DFT results

HISS run on InAl3PAs3(11-20) slab (R3m), t_film = 4.1 Å (remark: doubtful: it includes the strain energy of another functional's geometry) finished: specific surface energy = 0.68 J/m2
PBEsol+DMFT run on MnAuSe4 (P2/m), Br(Se) defect (next to 2 Au and 1 Mn), 12.5% Br substitution finished: maximum dynamically screened moment of a d shell in the paramagnetic state = 2.733 Bohr magnetons, largest equal-time local magnetic moment of any d shell = 3.061 Bohr magnetons
DFT-r2SCAN run on Ba2IrAgN (P4/mmm), C(N) defect, 1/6 substitution finished: cell length a = 5.812 Å, c = 3.790 Å, mean dopant-site bond length (CN = 2) = 1.887 Å, per-atom volume change ΔV/V0 = 0.703 %
r²SCAN+SOC run on molybdenum phosphide (P3m1), Ta(Mo) defect, 1/18 substitution (remark: doubtful: it includes the strain energy of another functional's geometry) finished: substitution energy = -0.36 eV